1. InGaZnO<sub>4</sub> quenched into the amorphous state at 270 K ps⁻¹, Ga atom (bonded to 4 O; 2.56 Å from the defect) at an O vacancy holding one H (charge +1; as H on metal; the missing O was bonded to 2 In and 2 Ga; nearest metals Ga at 1.9 Å, In at 2.2 Å, Ga at 2.6 Å, In at 2.8 Å and In at 3.5 Å): r2SCAN (remark: not checked against measurements; a learned potential made the glass; without the cell's charged background, about 0.2 eV higher per unit of positive charge; with the core hole its sign may differ) initial-state contribution to the Ga 1s binding energy shift from the average over Ga atoms in the defect-free film 0.07 eV, Ga 1s BE shift (initial state only, same atom, defective minus pristine) 0.20 eV